Compound; Space group; System; Functional; Band gap in PBE [eV]
HfGeSi; Cmcm; compare: mixture; DFT (PBE); 0.00